Formula & System & Method & Remark & Energy of the transition state relative to the neutral dangling bond alone, H2 in the gas and a hole at the valence edge of Ge [eV] \\
\hline
a Ge dangling bond (backed by two Ge and one O) near the interface of SiO2 on Ge(001) & 0.6 Å into the Ge from interface 1, total charge +1, reaction: Ge-H + H in a bond of the channel → bare Ge + H2 & r2SCAN meta-GGA & one path at one site in one model; an end point may not be fully relaxed; r2SCAN's zero-point terms may not suit the hybrids; not checked against measurements & 0.86 \\